DFT results

- [Ga(C₂H₃O₂)₂(H₂O)₄]⁺(aq), octahedral, singlet, ligand bound by 2 carboxyl O; ligand, in any protonation state: acetate: B3LYP-D4/C-PCM with no outer waters maximum harmonic vibrational wavenumber 3797 cm⁻¹
- uncharged 180° domain wall in an NbOI2-type monolayer of NbOI2, at +4% strain along the metal-oxygen chain axis with the other axis held, started within a pair of chains, two walls per 4 cells: DFT-LDA (remark: not checked against measurements; the wall may be at a saddle, and functionals differ widely) domain wall formation energy (< 0 when stripe domains are lower in energy) 1.30 meV/Å, wall width (from the steepest gradient between rows) 3.1 Å, max. polar off-centering between DWs divided by the monodomain value 1
- an O vacancy in amorphous In-Zn oxide (In:Zn = 5:1), 174-atom sample no. 2: r²SCAN (remark: a learned potential made the glass; not checked against measurements) long-range diffusion barrier relative to the most stable site, q = +2 1.06 eV
- wurtzite AlN with 25% Ca and 25% Zr on the cation sublattice, stress-free, one quasi-random Al24Ca12Zr12N48 cell: HSE (remark: the same calculation in r2SCAN+rVV10 missed its lab check) ordinary component of the high-frequency dielectric tensor, E ⊥ c 5.07, ε∞ parallel to c 5.23
- Si–N bond cleavage by HF together with H₃O⁺ in the silicon nitride cluster model Si(OH)F₂-NHSiH₃ in aqueous solution, 3 further explicit waters, etchant at 1 mol/L, its parts already together, an alternative to the lowest path found, associative path: ωB97M-V/C-PCM//B3LYP-D4 (remark: this method missed its lab check; rough, as a constrained structure stands in for a saddle; ωB97M-V's Si-N barriers are far below those from measured etch rates) Gibbs free energy barrier at 25 °C (largest rise from the reactants or any preceding minimum) 62.9 kJ/mol
- 4H-SiC in #186, chromium substitutional on carbon, 4H polytype, quasi-cubic (k) C site, charge +1, 3 unpaired electrons, Cr relaxed off the site, like an interstitial beside a vacancy, no free-carrier scattering, 1e20 defects/cm³, averaged over directions: HSE06 (partly with r²SCAN force constants) + T-matrix and Boltzmann transport (remark: the same calculation in r2SCAN missed its lab check on dopants that give free carriers; leaves out scattering by the defect's spin or reorientation; from a small supercell, whose images affect the defect strongly) κL (300 K, defect mass perturbation only) 265 W/m·K
- perovskite YScO3, stress-free, space group Pnma, pseudocubic axes a ≤ b ≤ c: DFT-LDA (remark: this method missed its lab check) a-axis length 3.887 angstrom, lattice parameter b 3.887 angstrom, c lattice parameter 3.890 angstrom, V per formula unit 58.68 Å^3
- clean β-Si₃N₄(101̄0) surface, C atom (in CH3; bonded to 3 H, and to Si of the surface) of reacted AlMe2Cl (split into CH3Al (on N), CH3 (on Si) and Cl (on Si)), coverage 0.76 per nm²: HSE06 ΔSCF on r²SCAN+rVV10 geometries (remark: its lab check passed, but had no case like this; other products may be lower) C 1s XPS binding energy referred to the vacuum level of the surface before adsorption and calibrated to a single measured peak 290.08 eV
- Si, substitutional zinc neighboring interstitial copper, charge +1, spin 1, about C3v symmetry, nucleus: Si with 4 Si at 2.35 to 2.37 Å, 2.35 Å from the atom with the most spin, mean of 6 alike: PBEsol on HSE06 geometries (remark: the ground state is unsure; probably depends on the cell's size) local spin population from Voronoi analysis 0.028 electrons
- W (110), bare, reaction Hf(NMe2)4 → C8H23HfN4* + H* (by C-H scission; Hf(NMe2)4 = tetrakis(dimethylamido)hafnium) at a full inhibitor layer of methanesulfonic acid (bound by MeSO3H → CH3SO3* + ½ H2; 6.1 per nm²), less one molecule per cell,, 1.48 nm² cell: optB88-vdW//r²SCAN+rVV10 (remark: not checked against measurements; a lower path may exist; an unconfirmed saddle; its electronic state is in doubt; the inhibitors move aside, over an unknown barrier) barrier height measured from the adsorbed state 1.70 eV
- gaseous HfCl3I: PBE0-D3(BJ) permanent dipole moment 0.30 D, HOMO energy, E_HOMO -8.40 eV, calculated ΔE_HOMO-LUMO 6.15 eV, zero-point vibrational energy (ZPVE) 11.0 kJ/mol, S°(298 K) 396 J/(mol K), ω of the strongest IR band (harmonic) 396 cm⁻¹
- CH₃CCHCCH₂_ads → CH₂CCHCCH₂_ads + H_ads on aluminum-terminated RuAl(100): rev-vdW-DF2 (remark: this method missed its lab check) forward barrier Ea,fwd, referenced to the adsorbed reactant 1.36 eV
- free-standing (110) slab of tetragonal (P42/nmc) Hf₀.₅Zr₀.₅O₂ with 6 cation layers, indexed on a 3.6 × 3.6 × 5.2 Å cell, Hf and Zr in alternate planes, with 2 × (O replaced by 2 F) on each face per 26 Å² cell: one-shot HSE06 on r²SCAN+rVV10 orbitals and geometries (remark: not checked against measurements; it may have no barrier to the lower form; only metastable) surface energy per unit area (mean of both faces, relative to the crystal and free HF and H2O at 0 K) -1.36 J/m2, E − E_ref (ref.: bulk monoclinic P21/c with isolated HF and H₂O at 0 K) -245.7 meV per cation, reaction energy relative to the bare film per O replaced by 2 F, consuming HF and releasing H₂O (negative if favorable) -2.599 eV, change in ionization potential relative to the bare film (from the bulk VBM, averaged over both surfaces) 0.16 eV
- monoclinic HfO2(001) on amorphous SiO2, O atom (bonded to 3 Hf at 2.03 to 2.24 Å; 2.2 Å from the defect's centre; 2.9 Å into the monoclinic HfO2 from the interface) at an O vacancy (charge +2; 1.8 Å into the monoclinic HfO2 from the interface) in a stack: PBEsol ΔSCF on HSE06 geometries (remark: atoms' shifts narrowly missed their lab check; one small model of the interface; atoms move off their sites) defect-induced shift in the O 1s binding energy of the same atom 0.70 eV, initial-state O 1s binding energy shift relative to the same atom in the defect-free structure 0.82 eV, final-state contribution to the O 1s core-level shift relative to the same atom without the defect -0.12 eV
- amorphous form of InGaZnO₄, In atom (neighbours O at 2.09, 2.17, 2.17, 2.23 and 2.53 Å; H at 1.86 Å; nearest metal Zn at 3.01 Å; 1.86 Å from the defect) at an O vacancy holding one H (charge +1; as H on metal; the missing O was bonded to 2 In and 1 Zn; nearest metals In at 2.1 Å, In at 2.1 Å, Zn at 2.3 Å, Ga at 2.9 Å and Zn at 3.1 Å): r²SCAN ΔSCF (remark: not checked against measurements; a learned potential made the glass; the structure isn't a minimum in HSE06; without the cell's charged background, about 0.2 eV higher per unit of positive charge) core-electron binding energy shift ΔCEBE of In 3d from the In mean in the defect-free film 0.23 eV
- gas-phase reaction Ga(NMe2)2(OH) → Ga(NMe2)2 + OH: a collision-limit estimate on r²SCAN-D4//PBE0-D3(BJ) (remark: not checked against measurements) log10(k∞,max/s⁻¹) at 200 °C -27.9, log10(k∞,max/s⁻¹) at 300 °C -19.9, log10(k∞,max/s⁻¹) at 400 °C -14.3
- perovskite SrTiO3, (110) film at 0% biaxial strain, space group R3c, pseudocubic axes a ≤ b: GGA-PBEsol (remark: not checked against measurements; functionals disagree on how polar it is; its symmetry isn't settled; omits the quantum motion that keeps real SrTiO3 non-polar) avg. Ti polar shift ∥ a 0.051 angstrom, average polar displacement of Ti along b 0.051 angstrom, mean Ti polar displacement along the c axis 0.049 angstrom
- 4H-SiC (P63mc) with Ga on 2.08% of the C sites (1.0×10²¹ cm⁻³), periodic array of neutral dopants, site beside 4 Si (hexagonal), at the undoped r2SCAN lattice, site symmetry 3m, no spin-orbit coupling: r²SCAN (remark: not checked against measurements; another form is close in energy, and other methods may prefer it; the valence band edge is ill-defined) calculated mean energy of the second-lowest minority-spin impurity band in the gap (above the valence band edge) 1.06 eV, calculated bottom of the second-lowest minority-spin impurity band in the gap (above the valence band edge) 0.97 eV, calculated top of the second-lowest minority-spin impurity band in the gap (above the valence band edge) 1.14 eV, filling of the second-lowest minority-spin impurity band in the gap 50 %, share on Ga of the second-lowest minority-spin impurity band in the gap 31 %, projection of the second-lowest minority-spin in-gap impurity band onto the atoms adjacent to Ga 25 %
- [BiF(H₂O)₇]2+ in water, dodecahedral, singlet: ωB97M-V/SMD//B3LYP-D4 with 12 explicit outer waters total IAO charge on the outer water molecules 0.55 e
- Ba-doped polar orthorhombic HfO₂ (Pca2₁) with Ba on 3.12% of cation sites and charge-compensating vacancies on 1.56% of O sites, (001) film at -3% biaxial strain, one quasi-random Hf31BaO63 cell, uniform polarization reversal with the polar and spacer layers swapping roles: DFT-LDA (remark: the same calculation in r2SCAN+rVV10 missed its lab check; real films switch at far lower fields) ideal coercive field from the steepest point of the switching energy profile, forward 17.4 MV/cm, intrinsic switching field from the maximum slope of the energy path, backward 14.3 MV/cm
- clean β-Ga₂O₃(010), reaction Ga* + CH3COOH(g) → Ga(CH3COO)* + H* (on O) at a top Ga atom (originally bonded to 3 O), 1.37 nm² cell: RPBE//r²SCAN+rVV10 (remark: not checked against measurements; the surface is metastable, as it has a lower form) reaction energy ΔE for taking up the ligand -2.29 eV
- alpha-quartz SiO2 in P3221, interstitial Au, in its lowest form at each charge: r²SCAN (remark: a doubtful state; not checked against measurements) (-/+) CTL above the VBM 3.81 eV, pressure coefficient of ε(+1/-1) − EV 77 meV/GPa, pressure coefficient of the depth of the (+1/-1) charge transition level below the conduction band edge 16 meV/GPa
- gas-phase dissociation GaMe2(dmp)⁺ → GaMe(dmp)⁺ + CH3, dmp: 3-dimethylaminopropyl: ωB97M-V//ωB97X-D3(BJ) (remark: not checked against measurements) dissociation energy (T = 0 K) 0.70 eV
- fragmentation of surface-bound CHNH into surface-bound CH and NH on the silicon-terminated (101̄1) face of MoSi₂ in its hexagonal form: harmonic transition-state theory on RPBE//rev-vdW-DF2 (remark: the barrier may be too low, as DFT didn't follow the whole path) log₁₀ of the forward rate constant kf (s⁻¹) at 200 °C 1.8, log₁₀ of the forward rate constant kf (s⁻¹) at 300 °C 3.8, log₁₀ of the forward rate constant kf (s⁻¹) at 400 °C 5.3, 300 °C reverse rate constant per site at unit coverages, log10(k/s⁻¹) -0.1